Computed values

RhMnCaP2 [I-4m2, tetragonal], (100) surface plane, 7.9 Å film by DFT-PBEsol (remark: doubtful) -> density of electronic states g(E) within roughly 0.2 eV on either side of the Fermi level 0.704 states/eV per atom, spin polarization near the Fermi level -8.46 %, largest atomic spin magnetic moment 2.396 Bohr magnetons
PdMgF4 [Cmmm, orthorhombic], (010) surface plane, 13.3 Å film by DFT-PBEsol -> density of electronic states g(E) within roughly 0.2 eV on either side of the Fermi level 0.695 states/eV per atom
Au5Y4La, (110) film, about 10 Å thick, with Cu for the outermost Au by DFT-HSE06 -> density of electronic states g(E) within roughly 0.2 eV on either side of the Fermi level 0.737 states/eV per atom
Ru3Ta2La [P4/mmm, tetragonal], (110) surface plane, 4.4 Å film by HSEsol+SOC (remark: doubtful) -> density of electronic states g(E) within roughly 0.2 eV on either side of the Fermi level 0.575 states/eV per atom
RbCsO2Cl [Cm, monoclinic], (010) surface plane, 7.3 Å film by DFT-r2SCAN (remark: doubtful: the cells may differ in a second way, such as a distortion that only some of them made, so their differences needn't come from the stated change) -> density of electronic states g(E) within roughly 0.2 eV on either side of the Fermi level 1.085 states/eV per atom
Ni2Cr [I4/mmm, tetragonal], (001) surface plane, 16.0 Å film by DFT-PBEsol -> density of electronic states g(E) within roughly 0.2 eV on either side of the Fermi level 1.187 states/eV per atom
Pt3Sc2Ca [P4/mmm, tetragonal], (110) surface plane, 9.2 Å film by HISS (remark: doubtful) -> density of electronic states g(E) within roughly 0.2 eV on either side of the Fermi level 0.400 states/eV per atom
PdSe2, (11-20) film, about 8 Å thick, with Pt for the outermost Pd by HISS -> density of electronic states g(E) within roughly 0.2 eV on either side of the Fermi level 0.505 states/eV per atom